Computed values

We ran r²SCAN+rVV10 on K2CeAg2Se4 (C2/m) and found that its energy above hull is 0.0 meV/atom, its cohesive energy is 3.84 eV/atom and its density is 5.22 g/cm³.

We ran r²SCAN+U on KCoTeO6 (P312) and found that its volume is 14.6 Å³ per atom.

We ran DFT-r2SCAN on SrMgAl (Imma) and found that its reflectance (450 nm) is 55 %, its reflectance (550 nm) is 62 %, its reflectance (633 nm) is 64 % and its reflectance (650 nm) is 64 %.

When GeH3SBr3 (Pc) is calculated with r²SCAN+rVV10 shifted to the HSE06 gap, the refractive index at long wavelengths is 2.22, the electronic permittivity is 4.94, the refractive index at 589 nm is 2.54, the birefringence at long wavelengths is 0.124, the birefringence at 589 nm is 0.299 and the onset of direct absorption at 1 per μm is 1.99 eV.

When V3Cu2 (I4/mmm) is calculated with DFT-r2SCAN, the states at the Fermi level is 0.62 per eV per atom.

We ran r²SCAN+U+rVV10 on Na2SrVCl6 (R3) and found that its hole mass (in the ab plane) is 24 m_e and its hole mass (along c) is 14 m_e.

When C2H12N2O16S3U2 (P1) is calculated with r²SCAN+rVV10, the electrons per atom (filled shells, O 2p) is 4.7 and the band centre from the valence band top (filled shells, O 2p) is -2.64 eV.

When ScMg5Au6 (Immm) is calculated with DFT-r2SCAN (remark: metallic, and in good metals electrons carry most of the heat), the bulk over shear modulus is 2.69, the longitudinal sound speed is 3.68 km/s, the transverse sound speed is 1.83 km/s, the mean sound speed is 2.06 km/s, the Debye temperature is 234 K and the minimum lattice thermal conductivity is 0.60 W/(m K).